Computed values

Formula & Space group & System & Functional & Remark & Result & experiment \\
\hline
BiGaTe & Pnma & - & HSE06 with spin-orbit coupling where it matters, averaged at 300 K, over all directions & - & mean hole mass in HSE06 0.28 mₑ & - \\
TiNbSbO$_6$ & P$\bar{1}$ & - & derived from HSE06, and from the study of self-trapping (r²SCAN, with the carrier's self-interaction removed), with any spin-orbit correction & - & theoretical band gap, with any spin-orbit shift, less the depth of the self-trapped electron's level 2.72 eV & - \\
Mn$_2$Si & P6$_3$/mmc & - & r²SCAN & - & density 6.04 g/cm³; energy above competing phases 90 meV/atom; cohesive energy 3.97 eV/atom; states at Fermi level 0.34 per eV per atom & Mn2Si (phase not stated): density = 6.2 g/cm³ (288 K) \\
Ba4Al2Te2S5 & P4/mbm & (100) surface & r²SCAN & - & surface energy 0.5 J/m² & - \\
YTa$_2$N$_4$ & Cmcm & compare: mixture & PBEsol & - & volume in PBEsol 11.49 Å³ per atom; formation energy in PBEsol -1.488 eV per atom & - \\
Sn$_3$GeO$_8$ & Immm & As at an interstitial site & the study of a defect (r²SCAN, against HSE06's band edges) & - & defect's formation energy in mid-gap, under the growth that favours it 0.99 eV; interstitial's formation energy in mid-gap, from its element 0.99 eV & - \\
Ti$_3$ZnN & Cmcm & (011) surface & r²SCAN & - & surface energy 2.1 J/m² & - \\
RbHoP$_2$O$_7$ & P2$_1$/c & - & r²SCAN+rVV10 & - & depth of the self-trapped hole's level 2.47 eV; hole self-trapping energy 0.979 eV & - \\
K$_3$GdI$_6$ & P2$_1$/c & - & r²SCAN+rVV10 & the magnetic order is undecided & largest atomic moment 7.00 μB; magnetisation 0.19 T; lead of parallel spins over the best other order 0.0 meV per magnetic atom & - \\
V$_2$Ru$_3$In & P4/mmm & - & r²SCAN & - & shear modulus 91 GPa; Young's modulus 239 GPa & - \\
Zn$_{15}$MoO$_{16}$ & Cm & - & r²SCAN & - & density 5.71 g/cm³; energy above competing phases 102 meV/atom; cohesive energy 3.82 eV/atom; states at Fermi level 0.04 per eV per atom & - \\
Sc$_4$TaN$_5$ & Immm & - & r²SCAN & - & elongation of the equilibrium shape 1.01; flatness of the equilibrium shape 1.01; mean surface energy of the equilibrium shape 1.447 J/m²; formation energy of a 5 nm particle -1.879 eV per atom; sphericity of the equilibrium shape 0.81 & - \\
Tl$_2$HgSnSe$_4$ & I$\bar{4}$2m & - & r²SCAN & - & volume 29 Å³ per atom & - \\
Cu7Sb & P21/m & - & r²SCAN & - & net magnetic moment 0.0 μB per atom & - \\
LaNiGa & Pnma & - & r²SCAN & - & density 7.56 g/cm³; energy above competing phases 41 meV/atom; cohesive energy 4.38 eV/atom; states at Fermi level 0.62 per eV per atom & - \\
In2SnTe & I-42d & Mg on In's site & derived from HSE06, and from the study of a defect (r²SCAN+rVV10, against HSE06's band edges) & - & formation energy of ionised Mg at the valence-band top 1.37 eV & - \\
Ti$_2$AlN MAX phase & - & (10$\bar{1}$0) surface & RPBE & - & adsorption energy of O by RPBE -2.31 eV & - \\
Zn$_3$TeSe$_2$ & Cc & - & G0W0@r²SCAN (with r²SCAN's spin-orbit coupling added) & - & theoretical least direct gap by G0W0 with spin-orbit coupling 2.39 eV; theoretical excess of the least direct gap over the band gap by G0W0 with spin-orbit coupling 0.00 eV & - \\
Y5Ta2O12 & C2/m & - & r²SCAN & - & density 6.51 g/cm³; energy above competing phases 37 meV/atom; cohesive energy 7.35 eV/atom; states at Fermi level 0.06 per eV per atom & - \\
AgCu$_2$AsTe$_4$ & I$\bar{4}$2m & neutral Cu vacancy, Cu-rich & r²SCAN & - & formation energy 0.3 eV & - \\
β-Ag2Te & P21/c & (31-2) surface & RPBE & - & surface energy 0.0 J/m² & - \\
MgRuGe & P4/nmm & - & r²SCAN+rVV10 & - & density 6.42 g/cm³; energy above competing phases -82 meV/atom; cohesive energy 4.55 eV/atom; states at Fermi level 0.31 per eV per atom & - \\
ScAuIn & P$\bar{6}$2c & - & r²SCAN & - & density 9.69 g/cm³; energy above competing phases -40 meV/atom; cohesive energy 4.03 eV/atom; states at Fermi level 0.28 per eV per atom & - \\
ZrZn16Ge15As8P24 & P1 & (112) surface & r²SCAN & - & surface energy 0.8 J/m² & - \\